DFT results

At the DFT (r2SCAN) level, the (01-12) surface of BaZn(CO3)2 (R-3) shows a surface energy of 0.5 J/m².
According to r2SCAN+rVV10, a ZnZrNb₂O₈(101) slab (P2) has a surface energy of 1.5 J/m².
According to DFT (r2SCAN), the (11-1) surface of HfZr3O8 (P1) has a surface energy of 1.4 J/m².
At the DFT (r2SCAN) level, a Ga₂AsP(001) slab (P4̄m2) shows a surface energy of 1.0 J/m².
According to DFT (r2SCAN), a BaBi₂O₆(21̄1̄2) slab (P3̄1m) (remark: may be polar) has a surface energy of 0.9 J/m².
At the DFT (r2SCAN) level, a Mn₂Fe₃(113̄) slab (C2/c) shows a surface energy of 1.9 J/m².
At the DFT (r2SCAN) level, a Ti₄Al₂ON(0001) slab (P3̄m1) shows a surface energy of 1.9 J/m².
At the r2SCAN+rVV10 level, a KAu₃In₄(001) slab (P4/mmm) shows a surface energy of 0.7 J/m².